According to r2SCAN, V_Si plus added H close to the interface between Si<sub>3</sub>N<sub>4</sub> and Si(001) (distance from interface 1 into the Si: 1.2 Å) (remark: one site in one model; includes a wider rearrangement of the stack; the carrier is trapped on other atoms nearby; not checked against measurements) has an E<sub>b</sub> (relative to H_i at 8.5 Å depth in Si, E<sub>F</sub> = E<sub>V</sub> + E<sub>g</sub>/2 of Si, positive if bound) of 3.01 eV and a hydrogen binding energy relative to its interstitial position 8.5 Å into the silicon (Fermi energy at the conduction-band minimum of Si, positive if favourable) of 3.11 eV.